First-principles data

Within HSE06, an O vacancy with added 2 H near the interface of orthorhombic Hf0.5Zr0.5O2(100) on amorphous SiO2 (0.6 Å into the amorphous SiO2 from interface 1) (remark: one site in one model; not checked against measurements) is found to have an energy required to remove 2 H as free atoms, with the charge staying at +1 of 5.10 eV, an energy required to remove 2 H as free atoms, with the charge staying at 0 of 4.76 eV and a binding energy (positive if bound) relative to 2 free H atoms (Fermi level at the CBM of orthorhombic Hf0.5Zr0.5O2) of 4.76 eV.

an O vacancy with added 2 H near the interface of Hf0.5Zr0.5O2/SiO2 on Si(001) (0.1 Å into the amorphous Hf0.5Zr0.5O2 from interface 2, the first interface of SiO2 with Hf0.5Zr0.5O2) was studied in r2SCAN (remark: one site in one model; includes a wider rearrangement of the stack; not checked against measurements), where its energy required to remove 2 H as free atoms, with the charge staying at 0 equals 5.61 eV and its binding energy w.r.t. 2 gas-phase H atoms (positive when bound), Fermi level at the conduction band edge of Si equals 5.61 eV.

an O vacancy with added 2 H near the interface of amorphous HfO2 on amorphous SiO2 (5.5 Å into the amorphous SiO2 from interface 1) was studied in HISS (remark: one site in one model; the passivant doesn't stay bonded at the defect; its depth differs with its charge; not checked against measurements), where its energy required to remove 2 H as free atoms, with the charge staying at +2 equals 7.15 eV, its binding energy against dissociation into 2 free H atoms (positive = bound), at EF = EV of amorphous HfO2 equals 9.54 eV and its energy required to remove 2 H as free atoms, with EF at the mid-gap of amorphous HfO2 equals 4.66 eV.

Within HSE06, a complex of one oxygen vacancy and 2 hydrogen atoms near the interface of Al2O3 on GaN(0001) (2.7 Å into the amorphous Al2O3 from interface 1, the Ga face, (0001), of GaN against Al2O3) (remark: one site in one model; the carrier is trapped on other atoms nearby; not checked against measurements) is found to have an energy required to remove 2 H as free atoms, with the charge staying at +1 of 3.21 eV.

an O vacancy with added 2 H near the interface of HfO2/SiO2 on Si(001) (model 2) (0.0 Å into the Si from interface 1, the upper (001) face of Si against SiO2) was studied in r2SCAN (remark: one site in one model; not checked against measurements), where its energy required to remove 2 H as free atoms, with the charge staying at 0 equals 4.93 eV, its binding energy relative to 2 free H atoms (positive if bound), Fermi level at the VBM of Si equals 4.93 eV, its binding energy of 2 H atoms with respect to free atoms, positive for bound, Fermi level at the middle of the Si band gap equals 4.93 eV and its binding energy w.r.t. 2 gas-phase H atoms (positive when bound), Fermi level at the conduction band edge of Si equals 4.93 eV.

Within HSE06, a Si vacancy with added 2 H near the interface of HfO2/SiO2 on Si0.75Ge0.25(001) strained to Si (3.1 Å into the Si0.75Ge0.25 from interface 1, the upper (001) face of Si0.75Ge0.25 against SiO2) (remark: one site in one model; a nearby site is lower; a lower state of another sort isn't counted; not checked against measurements) is found to have an energy required to remove 2 H as free atoms, with the charge staying at -1 of 6.04 eV.

V_O with 2 added H near the a-ZrO2/a-SiO2 interface (0.3 Å into the amorphous ZrO2 from interface 1) was studied in HSE06 (remark: one site in one model; a lower structure may be missing; not checked against measurements), where its energy required to remove 2 H as free atoms, with the charge staying at +2 equals 4.84 eV.

Within HISS, an O vacancy with added 2 H near the interface of amorphous Al2O3 on ZnO(11-20) (0.5 Å into the amorphous Al2O3 from interface 1) (remark: one site in one model; not checked against measurements) is found to have an energy required to remove 2 H as free atoms, with the charge staying at 0 of 5.72 eV.

an O vacancy with added 2 H near the interface of SiO2 on Si0.75Ge0.25(110) strained to Si (0.3 Å into the amorphous SiO2 from interface 1) was studied in HSE06 (remark: one site in one model; not checked against measurements), where its energy required to remove 2 H as free atoms, with the charge staying at 0 equals 5.06 eV, its energy released on binding 2 free H atoms, EF = E_VBM of Si0.75Ge0.25 equals 5.06 eV, its dissociation energy into 2 free H atoms, Fermi level at midgap of Si0.75Ge0.25 equals 5.06 eV and its energy gained on binding 2 isolated hydrogen atoms, Fermi level at the CBM of Si0.75Ge0.25 equals 5.06 eV.

a Ge vacancy with added 2 H near the interface of pseudomorphic Si0.5Ge0.5 on Si(001) (3.5 Å into the Si0.5Ge0.5 from interface 1) was studied in HISS (remark: one site in one model; a nearby site is lower; a lower state of another sort isn't counted; not checked against measurements), where its energy required to remove 2 H as free atoms, with the charge staying at 0 equals 6.29 eV and its energy released on binding 2 free H atoms, EF = E_VBM of Si0.5Ge0.5 equals 6.29 eV.

a (V_O + 2H) defect near the interface of HfO2 with the Ge(001) substrate (0.4 Å into the amorphous HfO2 from interface 1, the upper (001) face of Ge against HfO2) was studied in HISS (remark: one site in one model; includes a wider rearrangement of the stack; not checked against measurements), where its energy required to remove 2 H as free atoms, with the charge staying at 0 equals 5.55 eV and its binding energy w.r.t. 2 gas-phase H atoms (positive when bound), Fermi level at the conduction band edge of Ge equals 5.55 eV.